compound & case & theory & remark & Zr 3d core-level shift relative to the perfect crystal [eV] & Zr 3d initial-state CLS vs. defect-free bulk [eV] & final-state relaxation contribution to the Zr 3d BE shift from the perfect-lattice value [eV] \\
\hline
monoclinic ZrO$_{2}$ & $\mathrm{Al_{Zr}}$–$\mathrm{V_{O}}$ center, charge +1, on the O site with 3 Zr at 2.05 to 2.16 Å, atom: Zr with 6 O at 2.04 to 2.22 Å, 2.3 Å from the defect & r²SCAN ΔSCF & such values missed their lab check, which had only other elements & 0.33 & 0.33 & 0.00 \\